Relaxed structures from a DFT study of these cases:
- a Ge dangling bond (backed by three O) with added H near the interface of GeO2 on Ge(111)
- a Ge dangling bond (backed by three O) near the interface of GeO2 on Ge(111)

They can include metastable forms and reference structures, such as a clean host or a free molecule. Learned potentials proposed many of the starting structures, and made any amorphous part.

A periodic cell (Ge119H5O64, charge -1), relaxed in r2SCAN:
188
Lattice="12.0419 0 0 -2.007 10.4286 0 0.332 0.7601 27.855" pbc="T T T"
Ge 4.196 0.209 0.783
Ge 6.177 3.683 0.853
Ge 4.096 7.226 0.869
Ge 11.886 0.32 0.952
Ge 2.072 3.614 0.974
Ge -0.028 7.157 0.951
Ge 10.071 3.762 1.089
Ge 8.159 7.274 1.133
Ge 8.123 0.256 1.184
Ge 0.003 9.567 1.449
Ge 4.141 2.519 1.648
Ge 2.076 6.024 1.589
Ge 6.088 6.038 1.614
Ge 0.031 2.584 1.833
Ge 4.076 9.475 1.8
Ge 8.091 2.587 1.885
Ge 10.084 6.038 1.946
Ge 8.07 9.519 2.015
Ge 0.064 9.539 4.035
Ge 4.122 2.535 4.137
Ge 2.075 6.027 4.09
Ge 6.1 6.024 4.119
Ge 4.09 9.505 4.242
Ge 0.075 2.566 4.269
Ge 8.095 2.592 4.314
Ge 10.109 6.031 4.363
Ge 8.106 9.512 4.41
Ge 4.079 4.867 4.945
Ge 2.098 1.389 4.996
Ge 2.042 8.345 4.962
Ge 6.09 1.395 5.063
Ge 10.103 1.428 5.113
Ge 0.11 4.881 5.064
Ge 8.056 4.907 5.11
Ge 6.067 8.307 5.071
Ge 10.152 8.373 5.093
Ge 4.084 4.861 7.421
Ge 2.103 1.388 7.481
Ge 6.107 1.403 7.511
Ge 10.11 1.422 7.545
Ge 0.114 4.864 7.511
Ge 2.069 8.339 7.454
Ge 6.079 8.319 7.523
Ge 8.071 4.9 7.559
Ge 10.136 8.359 7.559
Ge 4.106 0.23 8.296
Ge 12.115 0.261 8.339
Ge 2.114 3.703 8.34
Ge 6.05 3.722 8.338
Ge 10.107 3.754 8.316
Ge 0.091 7.167 8.338
Ge 4.06 7.151 8.307
Ge 6.098 10.648 8.322
Ge 8.088 7.212 8.39
Ge 2.137 10.657 10.747
Ge 2.135 3.708 10.825
Ge 6.046 3.714 10.8
Ge 10.109 3.761 10.756
Ge 4.082 7.132 10.78
Ge 0.095 7.152 10.783
Ge 6.121 10.647 10.775
Ge 10.111 10.7 10.793
Ge 8.075 7.207 10.87
Ge 0.104 9.501 11.446
Ge 8.082 2.567 11.486
Ge 0.071 2.616 11.576
Ge 10.1 6.06 11.642
Ge 4.117 9.444 11.561
Ge 4.097 2.492 11.73
Ge 2.085 6.021 11.711
Ge 6.054 6.002 11.72
Ge 8.117 9.535 11.699
Ge 0.12 9.476 13.834
Ge 8.105 2.601 13.893
Ge 0.08 2.662 14.018
Ge 4.175 9.411 14.005
Ge 10.07 6.053 14.102
Ge 6.035 5.938 14.229
Ge 2.047 6.046 14.214
Ge 8.139 9.554 14.198
Ge 4.108 2.415 14.256
Ge 1.95 1.286 14.742
Ge 6.263 1.266 14.783
Ge 10.087 1.534 14.755
Ge 10.219 8.398 14.803
Ge 2.09 8.45 14.836
Ge 8.097 4.825 14.853
Ge 6.168 8.282 14.949
Ge 3.967 4.726 15.046
Ge -0.007 4.94 14.982
O 6.9 0.668 16.349
O 1.402 1.027 16.423
O 9.907 2.14 16.425
H 8.256 4.683 16.361
O -1.293 8.539 16.523
O 1.952 8.915 16.573
O 6.497 8.236 16.713
O 3.813 4.373 16.782
O 4.025 7.244 17.293
Ge -1.204 10.085 17.345
Ge 0.185 5.253 17.435
O 9.16 10.396 17.739
O 6.268 5.595 17.791
O 1.39 6.47 17.788
O 6.512 2.876 17.883
O 1.156 3.829 17.89
Ge 5.665 7.238 17.896
Ge 2.461 7.815 17.851
Ge 7.07 1.228 17.989
Ge 10.239 1.433 17.993
Ge 2.879 3.838 18.151
O 10.77 5.759 18.27
O 3.325 2.172 18.467
O 8.668 1.011 18.647
O -0.105 10 18.694
O 11.056 2.679 18.868
Ge 6.777 4.302 18.85
O 4.057 10.572 18.875
O 8.486 4.401 19.146
O 8.567 7.255 19.406
Ge 2.543 0.996 19.521
O 3.363 4.842 19.51
Ge 9.518 5.775 19.494
O 5.817 7.817 19.516
O 2.535 8.376 19.489
H 8.646 10.794 20.063
Ge 3.158 9.868 20.167
Ge -0.146 2.699 20.431
O 5.943 4.06 20.364
O 1.266 1.668 20.454
Ge 7.295 7.79 20.523
O 1.797 10.869 20.585
O 0.464 4.332 20.654
Ge 4.333 4.473 20.91
O 10.071 5.66 21.13
O 7.304 9.223 21.399
Ge 8.085 10.928 21.479
O 0.513 6.913 21.609
O 4.083 9.627 21.608
O 10.802 2.288 21.674
O 7.106 6.488 21.715
Ge -0.368 5.386 21.786
O 3.722 3.139 21.864
O 4.375 5.862 21.955
O 8.554 1.082 22.126
H 8.685 2.012 22.345
O 9.363 10.295 22.588
O 0.296 9.613 22.661
Ge 5.785 6.422 22.84
Ge 0.853 7.98 22.924
H -0.459 4.883 23.203
Ge 3.951 8.966 23.214
O 2.54 7.945 23.334
Ge 3.307 2.916 23.537
O 1.934 1.846 23.616
O 5.303 7.924 23.595
O 6.2 5.233 24.095
Ge -0.056 10.59 24.076
O 2.815 4.449 24.239
Ge 9.074 9.847 24.205
O -0.092 7.426 24.3
O 8.639 8.16 24.407
O 4.636 2.291 24.504
O 3.982 10.195 24.465
O -1.434 10.131 25.011
O 7.873 10.818 25.009
O 1.233 10.305 25.249
Ge 4.771 0.712 25.281
O 9.894 3.123 25.7
Ge 6.124 5.432 25.829
O 9.209 5.818 25.795
Ge 0.409 6.759 25.81
Ge 2.911 5.044 25.868
O -0.162 5.109 25.91
Ge 8.435 7.373 25.93
O 2.14 6.607 25.985
Ge 10.049 1.492 26.322
O 6.748 7.011 26.253
O 4.497 5.462 26.442
Ge 10.288 4.625 26.512
O 6.862 4.268 26.934
O 5.17 0.954 26.959
O 2.3 3.941 27.078
O -0.168 7.787 27.082
O 11.596 1.423 27.165
H 4.416 8.152 27.209
O 8.643 1.077 27.277
O 8.884 8.397 27.269

A periodic cell (Ge119H5O64, charge -1), relaxed in r2SCAN:
188
Lattice="12.0419 0 0 -2.007 10.4286 0 0.332 0.7601 27.855" pbc="T T T"
Ge 4.196 0.211 0.797
Ge 6.188 3.7 0.804
Ge 2.094 3.633 0.937
Ge 4.11 7.239 0.866
Ge 11.907 0.318 0.999
Ge -0.014 7.161 0.96
Ge 10.095 3.765 1.125
Ge 8.127 0.262 1.218
Ge 8.174 7.286 1.192
Ge 0.017 9.564 1.481
Ge 4.157 2.534 1.624
Ge 2.092 6.033 1.589
Ge 6.098 6.044 1.611
Ge 0.067 2.595 1.838
Ge 4.078 9.48 1.813
Ge 8.091 2.602 1.877
Ge 10.104 6.043 1.973
Ge 8.077 9.535 2.057
Ge 4.135 2.539 4.119
Ge 2.09 6.027 4.089
Ge 6.111 6.023 4.115
Ge 0.077 9.535 4.056
Ge 0.099 2.57 4.274
Ge 8.102 2.597 4.309
Ge 4.1 9.505 4.253
Ge 10.126 6.029 4.383
Ge 8.117 9.517 4.443
Ge 4.092 4.866 4.941
Ge 2.119 1.39 4.997
Ge 2.056 8.341 4.973
Ge 6.097 1.399 5.061
Ge 10.116 1.44 5.114
Ge 0.129 4.882 5.074
Ge 8.065 4.908 5.111
Ge 6.077 8.303 5.075
Ge 10.165 8.37 5.109
Ge 4.096 4.858 7.413
Ge 2.121 1.384 7.48
Ge 6.114 1.402 7.51
Ge 10.124 1.426 7.545
Ge 0.13 4.863 7.517
Ge 2.083 8.332 7.463
Ge 6.093 8.311 7.524
Ge 8.08 4.894 7.559
Ge 10.149 8.35 7.567
Ge 12.131 0.255 8.328
Ge 2.132 3.699 8.334
Ge 6.056 3.719 8.339
Ge 10.119 3.756 8.314
Ge 4.075 7.144 8.307
Ge 6.109 10.644 8.306
Ge 2.111 10.651 8.302
Ge 0.105 7.164 8.35
Ge 8.101 7.201 8.394
Ge 2.152 3.703 10.811
Ge 6.048 3.712 10.801
Ge 10.118 3.758 10.751
Ge 0.112 7.144 10.794
Ge 4.103 7.122 10.775
Ge 2.149 10.643 10.754
Ge 6.129 10.638 10.754
Ge 10.129 10.687 10.776
Ge 8.089 7.188 10.873
Ge 0.086 2.604 11.537
Ge 8.087 2.558 11.458
Ge 0.114 9.494 11.463
Ge 4.136 9.432 11.559
Ge 4.099 2.479 11.729
Ge 2.11 6.012 11.703
Ge 6.065 5.994 11.74
Ge 10.118 6.051 11.657
Ge 8.127 9.524 11.665
Ge 8.097 2.577 13.858
Ge 0.123 9.452 13.857
Ge 0.09 2.627 13.966
Ge 4.196 9.39 14.003
Ge 10.097 6.024 14.122
Ge 8.141 9.525 14.149
Ge 2.079 6.034 14.199
Ge 4.091 2.4 14.255
Ge 6.053 5.927 14.26
Ge 10.09 1.504 14.683
Ge 1.927 1.259 14.763
Ge 6.243 1.255 14.751
Ge 8.114 4.792 14.838
Ge 2.108 8.435 14.826
Ge 10.207 8.38 14.802
Ge 0.045 4.888 14.939
Ge 6.192 8.274 14.975
Ge 3.982 4.707 15.057
O 6.857 0.706 16.339
O 9.928 2.12 16.349
H 8.277 4.609 16.34
O 1.264 1.043 16.417
O 10.647 8.566 16.537
O 1.997 8.909 16.557
O 6.615 8.287 16.707
O 3.744 4.275 16.762
Ge 0.311 5.207 17.37
O 4.184 7.383 17.35
Ge -1.319 10.104 17.366
O 1.6 6.385 17.565
O 6.184 5.592 17.66
Ge 2.563 7.803 17.812
Ge 10.132 1.459 17.945
O 6.252 2.874 17.937
O 9.074 10.414 17.88
Ge 6.936 1.272 17.98
Ge 5.847 7.302 17.966
O 1.178 3.843 18.095
Ge 2.919 3.81 18.215
O 10.938 5.797 18.196
O 8.549 1.229 18.621
O 3.261 2.126 18.553
Ge 6.802 4.346 18.709
O 8.547 4.279 18.732
O -0.184 9.989 18.684
O 11.026 2.676 18.806
O 8.394 7.024 18.933
O 3.978 10.558 18.858
Ge 9.493 5.707 19.173
O 3.494 4.824 19.524
O 2.45 8.35 19.459
Ge 2.439 0.952 19.568
O 6.052 7.804 19.591
Ge 3.075 9.841 20.142
Ge 11.748 2.583 20.401
O 6.178 4.305 20.351
Ge 7.744 8.017 20.406
O 7.39 9.822 20.386
O 1.111 1.555 20.508
O 1.698 10.806 20.621
Ge 4.536 4.566 20.898
O 9.893 5.55 20.86
H 9.171 8.172 20.95
O 0.272 4.13 20.963
O 10.419 2.035 21.387
O 0.312 6.83 21.622
O 4.043 9.621 21.56
Ge 7.754 10.86 21.701
Ge 11.36 5.366 21.778
O 3.986 3.204 21.868
O 4.5 5.972 21.91
O 7.241 7.058 21.896
O 0.109 9.571 22.599
O 9.106 10.131 22.582
O 8.324 0.629 22.673
Ge 5.864 6.63 22.805
Ge 0.717 7.952 22.877
H 11.028 5.024 23.209
O 2.417 7.997 23.218
Ge 3.851 9.004 23.178
O 2.048 1.879 23.422
Ge 3.396 2.989 23.486
H 8.546 0.913 23.569
O 5.172 7.99 23.678
O 6.275 5.387 24.046
Ge -0.034 10.652 23.967
O 2.81 4.489 24.185
O -0.155 7.462 24.324
Ge 9.079 9.856 24.269
O 3.909 10.273 24.392
O 8.729 8.174 24.513
O 4.618 2.383 24.601
O -1.437 10.35 24.933
O 7.878 10.876 25.027
O 1.21 10.338 25.163
Ge 4.736 0.761 25.279
O 9.93 3.131 25.747
Ge 2.929 5.087 25.814
Ge 6.143 5.495 25.779
Ge 0.412 6.782 25.804
O -0.14 5.125 25.916
O 9.227 5.818 25.86
O 2.146 6.647 25.924
Ge 8.472 7.375 26.018
O 6.777 7.047 26.305
Ge 10.075 1.51 26.388
O 4.51 5.522 26.379
Ge 10.329 4.638 26.558
O 6.849 4.298 26.882
O 5.142 0.89 26.964
O 2.326 3.987 27.036
O -0.153 7.802 27.09
O 11.624 1.384 27.197
H 4.425 8.17 27.207
O 8.658 1.066 27.305
O 8.922 8.421 27.333

A periodic cell (Ge119H5O64, charge -1), relaxed in r2SCAN:
188
Lattice="12.0419 0 0 -2.007 10.4286 0 0.332 0.7601 27.855" pbc="T T T"
Ge 4.269 0.188 0.807
Ge 6.226 3.681 0.81
Ge 4.144 7.222 0.87
Ge 11.957 0.299 0.968
Ge 2.133 3.617 0.953
Ge 0.021 7.145 0.996
Ge 10.139 3.753 1.127
Ge 8.182 0.228 1.161
Ge 8.214 7.275 1.204
Ge 0.069 9.555 1.471
Ge 4.196 2.515 1.627
Ge 2.13 6.017 1.604
Ge 6.134 6.029 1.61
Ge 0.104 2.571 1.832
Ge 8.134 2.568 1.846
Ge 4.14 9.459 1.824
Ge 10.136 6.028 1.993
Ge 8.126 9.529 2.045
Ge 4.159 2.528 4.12
Ge 2.117 6.02 4.099
Ge 6.134 6.012 4.111
Ge 0.106 9.53 4.05
Ge 0.124 2.559 4.266
Ge 8.127 2.576 4.286
Ge 4.138 9.495 4.259
Ge 10.146 6.016 4.398
Ge 8.146 9.512 4.434
Ge 4.117 4.857 4.942
Ge 2.139 1.383 4.997
Ge 2.083 8.338 4.97
Ge 6.12 1.391 5.055
Ge 10.141 1.433 5.105
Ge 0.154 4.871 5.074
Ge 8.081 4.889 5.101
Ge 6.11 8.291 5.074
Ge 10.19 8.364 5.104
Ge 4.111 4.856 7.412
Ge 2.127 1.385 7.479
Ge 6.121 1.404 7.502
Ge 10.138 1.431 7.532
Ge 0.145 4.862 7.516
Ge 8.083 4.891 7.547
Ge 2.094 8.335 7.46
Ge 6.108 8.311 7.521
Ge 10.159 8.351 7.564
Ge 4.122 0.227 8.298
Ge 0.094 0.255 8.329
Ge 2.147 3.7 8.335
Ge 6.066 3.717 8.341
Ge 10.124 3.763 8.296
Ge 4.085 7.145 8.3
Ge 0.114 7.166 8.344
Ge 6.121 10.652 8.279
Ge 8.11 7.198 8.392
Ge 10.109 3.781 10.728
Ge 6.129 10.662 10.717
Ge 2.16 3.712 10.812
Ge 6.048 3.712 10.803
Ge 4.093 7.131 10.768
Ge 0.106 7.153 10.788
Ge 2.132 10.658 10.75
Ge 10.116 10.697 10.779
Ge 8.081 7.194 10.875
Ge 0.074 2.63 11.498
Ge 8.095 2.57 11.455
Ge 0.1 9.499 11.468
Ge 4.138 9.46 11.503
Ge 2.1 6.022 11.705
Ge 6.049 5.995 11.732
Ge 10.113 6.063 11.659
Ge 8.097 9.538 11.655
Ge 4.104 2.486 11.75
Ge 8.114 2.591 13.858
Ge 0.084 2.666 13.916
Ge 4.192 9.43 13.929
Ge 0.099 9.468 13.866
Ge 10.086 6.046 14.126
Ge 8.093 9.544 14.14
Ge 2.057 6.057 14.205
Ge 4.1 2.398 14.292
Ge 6.008 5.905 14.252
Ge 1.907 1.295 14.717
Ge 10.113 1.532 14.703
Ge 6.274 1.269 14.766
Ge 8.097 4.813 14.818
Ge 10.151 8.415 14.783
Ge 2.129 8.481 14.763
Ge 6.124 8.261 14.927
Ge 0.024 4.897 14.957
Ge 3.906 4.688 15.114
O 7.017 0.78 16.322
O 1.006 1.115 16.253
H 8.247 4.627 16.322
O 9.998 2.162 16.369
O 2.256 9.115 16.444
O 10.339 8.67 16.536
O 6.284 8.228 16.717
O 3.447 4.236 16.755
O 1.043 6.896 17.272
O 3.823 7.032 17.35
Ge -1.3 10.181 17.336
Ge 0.214 5.348 17.389
O 6.106 5.495 17.64
Ge 2.351 7.927 17.737
Ge 5.486 7.13 17.835
Ge 7.05 1.21 18.005
Ge 10.237 1.648 18.012
O 6.213 2.748 18.093
O 10.77 5.894 18.16
O 9.291 10.696 18.203
Ge 2.817 3.646 18.3
O 0.065 9.949 18.339
O 3.05 1.948 18.354
O 1.181 4.302 18.397
O 8.661 1.277 18.67
Ge 6.729 4.28 18.74
O 8.47 4.338 18.707
O 10.97 2.999 18.849
O 4.29 10.32 18.833
O 8.365 7.114 19.108
Ge 9.426 5.715 19.222
O 2.4 8.41 19.404
O 3.64 4.638 19.519
O 5.681 7.646 19.49
Ge 2.349 0.768 19.688
Ge 3.153 9.861 20.071
Ge 7.256 7.845 20.248
O 1.429 2.253 20.256
O 7.643 9.533 20.289
Ge 11.838 2.743 20.374
O 6.254 4.368 20.424
O 3.991 0.625 20.451
H -0.442 10.298 20.655
O 9.753 5.652 20.92
Ge 4.58 4.481 20.955
O 10.612 1.761 21.175
O 0.045 4.17 21.333
O 4.075 9.456 21.506
Ge 7.979 10.636 21.583
O 0.182 6.906 21.691
O 7.202 7.111 21.846
Ge 11.158 5.499 21.941
O 4.533 5.933 21.927
O 4.134 3.152 21.996
O 9.27 9.891 22.524
O 6.497 10.808 22.489
O 0.413 9.637 22.716
Ge 5.857 6.605 22.844
Ge 0.782 7.943 22.936
Ge 3.85 8.95 23.149
O 2.488 7.845 23.246
H 8.671 0.765 23.36
H 10.703 5.34 23.367
O 2.094 1.866 23.538
Ge 3.447 2.972 23.571
O 5.207 7.985 23.693
O 6.377 5.401 24.054
Ge 0.069 10.642 24.098
O 2.857 4.496 24.208
Ge 9.155 9.783 24.238
O 3.87 10.277 24.304
O -0.111 7.518 24.39
O 8.715 8.131 24.525
O 4.659 2.392 24.716
O 7.992 10.916 24.896
O -1.379 10.246 24.952
Ge 4.809 0.753 25.342
O 1.245 10.388 25.374
O 9.953 3.113 25.75
Ge 2.958 5.091 25.837
Ge 6.186 5.48 25.796
Ge 0.436 6.768 25.844
O -0.113 5.107 25.883
O 9.257 5.792 25.875
O 2.169 6.646 25.976
Ge 8.507 7.348 26.048
Ge 10.141 1.473 26.332
O 6.812 7.025 26.339
O 4.547 5.54 26.363
Ge 10.372 4.613 26.563
O 6.872 4.264 26.88
O 5.314 0.84 27.002
O 2.366 3.98 27.049
O -0.162 7.747 27.141
O 8.744 0.957 27.245
O 11.684 1.36 27.157
H 4.45 8.159 27.212
O 8.96 8.414 27.341

A periodic cell (Ge119H5O64, charge +1), relaxed in r2SCAN:
188
Lattice="12.0419 0 0 -2.007 10.4286 0 0.332 0.7601 27.855" pbc="T T T"
Ge 4.209 0.206 0.77
Ge 6.184 3.68 0.822
Ge 2.089 3.613 0.943
Ge 4.102 7.214 0.866
Ge 11.911 0.295 0.984
Ge -0.022 7.15 0.984
Ge 10.091 3.748 1.144
Ge 8.131 0.23 1.182
Ge 8.17 7.274 1.211
Ge 0.024 9.557 1.467
Ge 4.151 2.517 1.628
Ge 2.085 6.014 1.592
Ge 6.093 6.028 1.617
Ge 0.062 2.57 1.833
Ge 4.08 9.462 1.792
Ge 8.087 2.568 1.864
Ge 10.097 6.029 1.986
Ge 8.078 9.527 2.054
Ge 0.073 9.527 4.047
Ge 4.126 2.526 4.122
Ge 2.08 6.012 4.092
Ge 6.101 6.008 4.12
Ge 4.091 9.494 4.237
Ge 0.089 2.554 4.269
Ge 8.091 2.576 4.299
Ge 10.116 6.015 4.393
Ge 8.107 9.508 4.44
Ge 4.081 4.854 4.939
Ge 2.108 1.379 4.99
Ge 2.048 8.331 4.96
Ge 6.087 1.383 5.051
Ge 10.105 1.429 5.107
Ge 0.119 4.866 5.069
Ge 8.055 4.888 5.104
Ge 6.066 8.293 5.064
Ge 10.157 8.362 5.097
Ge 4.082 4.849 7.412
Ge 2.106 1.377 7.471
Ge 6.101 1.392 7.501
Ge 10.106 1.422 7.537
Ge 0.116 4.854 7.513
Ge 2.069 8.326 7.451
Ge 6.076 8.305 7.516
Ge 8.068 4.882 7.552
Ge 10.135 8.348 7.557
Ge 12.112 0.255 8.31
Ge 2.115 3.69 8.323
Ge 6.045 3.709 8.324
Ge 10.107 3.748 8.311
Ge 4.057 7.138 8.296
Ge 0.089 7.158 8.332
Ge 2.095 10.646 8.288
Ge 6.095 10.637 8.296
Ge 8.086 7.195 8.373
Ge 2.125 10.646 10.741
Ge 6.11 10.637 10.746
Ge 2.133 3.697 10.801
Ge 6.038 3.706 10.784
Ge 10.104 3.753 10.751
Ge 0.089 7.144 10.778
Ge 4.076 7.122 10.767
Ge 10.103 10.694 10.757
Ge 8.07 7.186 10.854
Ge 0.081 9.498 11.429
Ge 0.073 2.603 11.543
Ge 8.074 2.555 11.455
Ge 4.11 9.437 11.538
Ge 10.097 6.052 11.639
Ge 8.111 9.523 11.643
Ge 4.088 2.485 11.709
Ge 2.079 6.003 11.683
Ge 6.045 5.991 11.705
Ge 0.085 9.479 13.822
Ge 8.082 2.586 13.859
Ge 0.073 2.625 13.985
Ge 4.163 9.406 13.982
Ge 10.059 6.029 14.108
Ge 8.131 9.532 14.132
Ge 4.096 2.422 14.236
Ge 6.027 5.929 14.217
Ge 2.038 6.025 14.182
Ge 1.951 1.288 14.747
Ge 10.07 1.505 14.684
Ge 6.235 1.263 14.757
Ge 8.082 4.801 14.84
Ge 2.06 8.434 14.752
Ge 10.194 8.383 14.794
Ge 6.166 8.284 14.905
Ge 3.954 4.726 15.042
Ge -0.007 4.897 14.952
H 8.248 4.629 16.345
O 6.856 0.704 16.355
O 9.947 2.111 16.376
O 1.432 1.062 16.485
O 1.85 8.875 16.505
O 10.64 8.588 16.573
O 6.529 8.294 16.682
O 3.757 4.348 16.786
O 4.052 7.345 17.301
Ge -1.293 10.148 17.308
Ge 0.202 5.196 17.416
O 6.24 5.619 17.688
O 1.533 6.337 17.687
Ge 2.444 7.794 17.743
Ge 5.708 7.278 17.836
Ge 6.992 1.259 17.986
Ge 10.161 1.504 17.976
O 6.339 2.875 17.978
O 9.222 10.531 18.036
O 1.134 3.839 18.116
Ge 2.872 3.967 18.218
O 10.933 5.862 18.385
O 8.599 1.127 18.653
O 3.302 2.294 18.651
O -0.086 10.07 18.732
Ge 6.788 4.358 18.765
H 0.555 9.324 18.836
O 10.939 2.785 18.869
O 8.525 4.399 18.885
O 4.025 10.555 18.884
O 8.589 7.204 19.307
O 2.164 8.572 19.301
Ge 9.537 5.728 19.415
O 3.46 4.981 19.531
O 5.839 7.793 19.49
Ge 2.528 1.161 19.692
Ge 3.07 9.866 20.131
Ge 7.377 7.94 20.341
O 1.028 1.477 20.448
Ge 11.71 2.584 20.429
O 6.112 4.353 20.378
O 7.709 9.642 20.385
O 1.758 10.897 20.682
Ge 4.467 4.636 20.916
O 0.298 4.069 21.051
O 9.939 5.514 21.087
O 10.42 1.904 21.381
O 4.024 9.425 21.492
O 0.407 6.77 21.69
O 3.841 3.269 21.82
Ge 7.898 10.706 21.75
Ge -0.583 5.32 21.936
O 4.536 6.038 21.935
O 7.246 7.114 21.879
O 0.216 9.528 22.594
O 9.244 9.995 22.608
O 6.38 10.764 22.595
Ge 5.887 6.639 22.878
Ge 0.784 7.91 22.95
Ge 3.872 8.994 23.194
O 2.482 7.947 23.315
O 2.039 1.821 23.361
H 11.202 4.952 23.372
Ge 3.334 2.991 23.474
H 6.508 11.052 23.512
O 5.246 8.043 23.691
O 6.366 5.397 24.04
Ge 0.017 10.609 23.965
O 2.724 4.472 24.175
Ge 9.152 9.791 24.324
O 3.941 10.364 24.278
O -0.149 7.447 24.352
O 4.611 2.412 24.533
O 8.718 8.131 24.539
O -1.353 10.265 24.963
O 7.952 10.893 24.951
O 1.281 10.337 25.141
Ge 4.779 0.806 25.252
O 9.923 3.108 25.749
Ge 2.899 5.066 25.812
Ge 6.16 5.463 25.793
Ge 0.391 6.756 25.849
O -0.159 5.099 25.915
O 9.211 5.777 25.87
O 2.125 6.626 25.947
Ge 8.471 7.335 26.057
O 4.501 5.52 26.278
O 6.768 7.023 26.31
Ge 10.09 1.482 26.369
Ge 10.318 4.604 26.583
O 5.187 0.943 26.927
O 6.829 4.256 26.886
O 2.341 3.955 27.035
O -0.183 7.786 27.112
O 11.64 1.338 27.168
H 4.417 8.131 27.205
O 8.679 0.986 27.264
O 8.917 8.406 27.344
